Calculations on Cs2SiTe2S (C2/m) with r2SCAN+rVV10 yield a band gap pressure coefficient of -32.2 meV/GPa, a calculated bandgap volume deformation potential α_V of 0.37 eV, a calculated logarithmic volume derivative of the minimum direct bandgap of 0.37 eV and an inverse volume compressibility of 11.4 GPa.
With r2SCAN+rVV10, we obtain for Rb3NbTe3Se (R3m) a band gap pressure coefficient of -62.6 meV/GPa, a calculated bandgap volume deformation potential α_V of 0.89 eV, a calculated logarithmic volume derivative of the minimum direct bandgap of 0.89 eV and an inverse volume compressibility of 14.2 GPa.
With r2SCAN+rVV10, we obtain for AgK3S2 (R-3c) a band gap pressure coefficient of 125 meV/GPa, a calculated bandgap volume deformation potential α_V of -2.81 eV, a calculated logarithmic volume derivative of the minimum direct bandgap of -2.57 eV and an inverse volume compressibility of 22.5 GPa.
With r2SCAN+U, we obtain for ZnCoTe3O8 (C2) a band gap pressure coefficient of -99.2 meV/GPa, a calculated bandgap volume deformation potential α_V of 5.07 eV, a calculated logarithmic volume derivative of the minimum direct bandgap of 5.09 eV, a volume scaling exponent of the magnetic moment of 0.01 and an inverse volume compressibility of 51.2 GPa.
Calculations on Sn2HgSr4 (R-3m) with DFT-r2SCAN yield a band gap pressure coefficient of -68.5 meV/GPa, a calculated bandgap volume deformation potential α_V of 2.03 eV, a calculated logarithmic volume derivative of the minimum direct bandgap of 0.83 eV and an inverse volume compressibility of 29.6 GPa.
Calculations on NH4La(C2O4)2 (P2_1/c) with r2SCAN+rVV10 yield a band gap pressure coefficient of -61.1 meV/GPa, a calculated bandgap volume deformation potential α_V of 1.92 eV, a calculated logarithmic volume derivative of the minimum direct bandgap of 2.05 eV and an inverse volume compressibility of 31.4 GPa.
Calculations on C18H24O2 (P-1) with r2SCAN+rVV10 yield a band gap pressure coefficient of -86.8 meV/GPa, a calculated bandgap volume deformation potential α_V of 1.02 eV, a calculated logarithmic volume derivative of the minimum direct bandgap of 0.85 eV and an inverse volume compressibility of 11.7 GPa.
Calculations on ordered Mg0.75Cd0.25O (Pmmm) with DFT-r2SCAN yield a band gap pressure coefficient of 27.9 meV/GPa, a calculated bandgap volume deformation potential α_V of -4.47 eV, a calculated logarithmic volume derivative of the minimum direct bandgap of -6.52 eV and an inverse volume compressibility of 160 GPa.
Calculations on In2MgF4 (C2/c) with DFT-r2SCAN yield a band gap pressure coefficient of -147 meV/GPa, a calculated bandgap volume deformation potential α_V of 3.18 eV, a calculated logarithmic volume derivative of the minimum direct bandgap of 3.93 eV and an inverse volume compressibility of 21.7 GPa.
Calculations on AlBa2H7 (C2/c) with DFT-r2SCAN yield a band gap pressure coefficient of 10.7 meV/GPa, a calculated bandgap volume deformation potential α_V of -0.37 eV, a calculated logarithmic volume derivative of the minimum direct bandgap of -0.28 eV and an inverse volume compressibility of 34.3 GPa.
Calculations on Ca4CuP3 (P63/mmc) with DFT-r2SCAN yield a band gap pressure coefficient of -21.5 meV/GPa, a calculated bandgap volume deformation potential α_V of 1.09 eV, a calculated logarithmic volume derivative of the minimum direct bandgap of -4.01 eV and an inverse volume compressibility of 50.8 GPa.
Calculations on FeKSe2 (C2/c) with r2SCAN+rVV10 yield a band gap pressure coefficient of -43.0 meV/GPa, a calculated bandgap volume deformation potential α_V of 0.89 eV, a calculated logarithmic volume derivative of the minimum direct bandgap of 0.78 eV, a volume scaling exponent of the magnetic moment of 0.22 and an inverse volume compressibility of 20.8 GPa.
With r2SCAN+rVV10, we obtain for NdK3As2S8 (C2/c) (remark: 4f levels left out) a band gap pressure coefficient of -59.5 meV/GPa, a calculated bandgap volume deformation potential α_V of 1.05 eV, a calculated logarithmic volume derivative of the minimum direct bandgap of 1.06 eV and an inverse volume compressibility of 17.6 GPa.
Calculations on monoclinic Cu2GeS3 (Cc) with DFT-r2SCAN yield a band gap pressure coefficient of 45.4 meV/GPa, a calculated bandgap volume deformation potential α_V of -3.73 eV, a calculated logarithmic volume derivative of the minimum direct bandgap of -3.73 eV and an inverse volume compressibility of 82.1 GPa.
With DFT-r2SCAN, we obtain for CuAgP2S6 (C2/c) a band gap pressure coefficient of -0.7 meV/GPa, a calculated bandgap volume deformation potential α_V of 0.02 eV, a calculated logarithmic volume derivative of the minimum direct bandgap of 0.28 eV and an inverse volume compressibility of 32.4 GPa.
Calculations on Ag3V4O12 (P1) with DFT-r2SCAN yield a band gap pressure coefficient of -22.9 meV/GPa, a calculated bandgap volume deformation potential α_V of 1.31 eV, a calculated logarithmic volume derivative of the minimum direct bandgap of 1.44 eV, a volume scaling exponent of the magnetic moment of 0.15 and an inverse volume compressibility of 57.5 GPa.